DFT results

r²SCAN gives the Sr$_2$GaGeP(20-1) surface (P2$_1$/m) a surface energy of 0.59 J m⁻². r²SCAN gives the (112) surface of NbV2B4 (Immm) a surface energy of 2.86 J m⁻². r²SCAN+rVV10 predicts that the Ag$_2$CdGeTe$_2$Se$_2$(101) surface (C2) has a surface energy of 0.40 J m⁻². r²SCAN gives the (111) surface of L12 TiIr3 (Pm-3m) a surface energy of 2.72 J m⁻². r²SCAN+rVV10 gives the calcium lanthanum sulphide(112) surface (I-42d) a surface energy of 0.87 J m⁻². r²SCAN+rVV10 gives the elemental terbium(10-11) surface (P6$_3$/mmc) a surface energy of 1.26 J m⁻². r²SCAN predicts that the (101̄7) surface plane of ZnMnTi₂O₆ (R3) has a surface energy of 0.94 J m⁻². r²SCAN gives the germanous oxide(110) surface (P2$_1$2$_1$2$_1$) a surface energy of 0.30 J m⁻². r²SCAN+rVV10 gives the Zn$_4$B$_6$O$_{13}$(211) surface (I-43m) a surface energy of 1.53 J m⁻². r²SCAN gives the (100) surface of Sc6Zr2N (C2/c) a surface energy of 1.37 J m⁻². r²SCAN gives the Na$_2$Zn$_2$O$_3$(10-2) surface (P2$_1$/c) a surface energy of 0.60 J m⁻². r²SCAN+rVV10 gives the (100) surface of beta-Ga2Se3 (Cc) (remark: may be polar) a surface energy of 0.62 J m⁻². r²SCAN gives the Cu$_3$SiSe$_4$(110) surface (I-42m) a surface energy of 0.49 J m⁻². r²SCAN predicts that the Hf$_6$Zr$_3$N(130) surface (Cmc2$_1$) has a surface energy of 1.89 J m⁻². r²SCAN+rVV10 predicts that the In$_4$S(210) surface (I4/m) has a surface energy of 0.43 J m⁻². r²SCAN predicts that the ZrMoSi(001) surface (Pnma) has a surface energy of 2.53 J m⁻².